Task: estimate the PET-MAD (a learned potential) result for a (11-24) grain boundary in Ru with C for its tight atom.
Answer: segregation energy per defect -0.577 eV and grain boundary excess volume 0.362 Å

Q: What does PET-MAD (a learned potential) give for a Σ7 twist (111) grain boundary in Cu with C in hole 1 and C for its roomy atom?
A: The segregation energy per defect is -0.805 eV, the boundary energy γ is -0.296 J m-2 and the grain boundary excess volume is 0.399 Å.

Task: estimate the DFT (r2SCAN) result for a (10-14) grain boundary in Ru, second form, with S for its roomy atom.
Answer: segregation energy per defect -1.33 eV, boundary energy γ 1.14 J m-2, grain boundary excess volume 0.803 Å and RA 0.7086 fΩ m²

Q: What does PET-MAD (a learned potential) give for a Σ5(310) grain boundary in Cu with its tight atom taken out?
A: The segregation energy per defect is -0.526 eV, the boundary energy γ is 1.47 J m-2 and the grain boundary excess volume is 0.471 Å.